## Ge1 Si3 W2 (010) (#38), 9.1 Å film
AM05 results
remark: doubtful: it includes the strain energy of another functional's geometry
surface energy per unit area: 2.36 J/m2

## CuPt-ordered AlGaAs₂ (112̄0), 12.2 Å film
PET-OMat-S (machine-learned potential) results
surface energy per unit area: 0.63 J/m2